Computed values

Compound	Symmetry	Case	Theory	Remark	Result	measured
4H-Ge	-	strained +3% in shear between [11-20] and [1-100]	TPSS	-	k (589 nm) 2.024; RI at 193 nm 0.791; k (193 nm) 2.552	unstrained Ge (diamond, Fd-3m): refractive index 4 (300 K)
Cr4Mo3	C2/m	+2.25% biaxial strain in the (001) plane	PBEsol	doubtful: two programs disagree under PBEsol	k (589 nm) 4.195; k (193 nm) 2.600	-
tetragonal BaHgKSb	No. 131	-	r2SCAN	doubtful	k (589 nm) 2.765	-
orthorhombic Lu₂S₃	No. 62	keeping the Sb₂S₃ lattice	CAM-B3LYP	doubtful	k (589 nm) 0.000	-
orthorhombic Ag₂GeHgS₂Te₂	No. 39	-	r2SCAN	doubtful: two programs disagree under PBEsol	k (589 nm) 1.082	-
rhombohedral BiCa₂O₆Os	No. 148	-	HSE06	doubtful: two programs disagree under PBEsol	k (589 nm) 0.031	-
Ti3Ge	Pm-3n	-	PBEsol	doubtful: two programs disagree under PBEsol	k (589 nm) 3.024	-
tetragonal N₂TaTi₂V	No. 99	-1.5% equibiaxial strain in (100)	r2SCAN	doubtful: two programs disagree under PBEsol	k (589 nm) 3.172; k (193 nm) 2.351	-
tetragonal In₇N₂P₅	No. 119	-	HSE06	doubtful	k (589 nm) 0.516	-
monoclinic As₇Ga₅In₃Sb	No. 6	keeping the In₃Ga₅P₇Sb lattice	PBEsol	doubtful	k (589 nm) 0.912	-
Sr2Ca2AsBiO	I4mm	+3% biaxial strain in the (110) plane, other dimensions held	r2SCAN	doubtful	k (589 nm) 0.312	-
Hg3S2Se	P-4m2	-	r2SCAN	doubtful: two programs disagree under PBEsol	k (589 nm) 0.778	-
W3MoO12	I4mm	-	SCAN	doubtful	k (589 nm) 0.518	-
trigonal LuN₂Y	No. 164	8 GPa	r2SCAN	doubtful	k (589 nm) 0.825	-
KBrI6	R-3m	-	PBEsol	doubtful	k (589 nm) 2.405	-
cubic GaNiW₆	No. 200	-	BEEF-vdW	doubtful	k (589 nm) 3.623	-
Ga4AlP2As3	Imm2	-1.2% biaxial strain in the (010) plane	HSE06	doubtful	k (589 nm) 0.008	-
tetragonal Cd₃HgS₃Se	No. 123	-	WC	doubtful	k (589 nm) 0.535	-
orthorhombic MoS₈Ti₂V	No. 25	-	rMS-RPBEl	doubtful	k (589 nm) 1.037	-
cubic CrFeGaRu	No. 216	keeping the CrRuFeAl lattice	r2SCAN	doubtful: two programs disagree under PBEsol	k (589 nm) 3.944	-
WMo4Si3	I4/mcm	+2.25% shear strain between [100] and [001]	r2SCAN	doubtful: two programs disagree under PBEsol	k (589 nm) 2.887	-
monoclinic CdSSeSn	No. 10	-	HLE17	doubtful	k (589 nm) 1.162	-
Zn3CrO6	R3	-	r2SCAN	doubtful: two programs disagree under PBEsol	k (589 nm) 1.264	-
In4AlP4Sb	Imm2	+3% biaxial strain in the (001) plane, other dimensions held	r2SCAN	doubtful	k (589 nm) 0.545	-